Computed values

compound, system, method, remark, result
clean Si(111)-(2×2) adatom reconstruction, "reaction GaCl3(g) → GaCl2* + Cl* (dissociative adsorption; GaCl2 goes to the Si rest atom and Cl to the Si adatom) at an adatom and the nearest rest atom (bare Si and bare Si), surface cell area 1.54 nm²", RPBE//r²SCAN+rVV10, not checked against measurements, adsorption energy before reaction (negative if bound) -1.23 eV; reaction energy (from the separated reactants to the product) -1.76 eV
α-cristobalite SiO2(101) slab terminated by 4.9 single Si–OH groups per nm² of surface, "etch step (*O)3SiF + MeOH(g) → (*O)2SiF(OCH3) + *OH (MeOH breaking the Si-O back bond), 1.63 nm² supercell", rev-vdW-DF2//r²SCAN+rVV10, not checked against measurements, "adsorption energy before reaction (negative if bound) -0.72 eV; reaction energy (from the separated reactants to the product) 0.47 eV; reaction energy (from the separated reactants to the product, at the best site found) -0.19 eV"